| Compound | Space group | Method | Result |
|---|---|---|---|
| Cu1 K1 Se1 | P6$_3$/mmc, #194 | optB86b-vdW | magnetization M 0.00 μB/atom |
| Eu2GdTaO6 | P21/c | PBE | theoretical density 8.52 g/cc; formation energy ΔE$_{cp}$ relative to the most competing phases -2 meV/atom; cohesive energy E$_c$ 6.56 eV/atom |
| Ga1 Li1 N4 Si2 | P2$_1$, #4 | HSE06 | magnetization M 0.00 μB/atom |
| F3 Nb1 Ni2 O3 | Pmn2$_1$, #31 | a test of r²SCAN+U's magnetic order (no splitting calculated) | average altermagnetic spin splitting (HSE06) 0.000 eV |
| Sc2TiPt5 | P4/mmm | PBE | theoretical density 14.09 g/cc; formation energy ΔE$_{cp}$ relative to the most competing phases 124 meV/atom; cohesive energy E$_c$ 6.11 eV/atom; DOS at the Fermi level 0.43 per eV per atom |
| Ag1 Cl6 Tc1 | R-3, #148 | r²SCAN+rVV10 | formation energy from the elements -0.86 eV/atom |
| Ba3 Se7 Th1 | Imm2, #44 | HSE06 | calculated VBM–CBM gap 1.76 eV |
| Ag2 Cs1 F5 | I4$_1$md, #109 | a study of an altermagnet's splitting in HSE06 (with r²SCAN+rVV10's k-mesh correction) | average altermagnetic spin splitting (HSE06) 0.033 eV |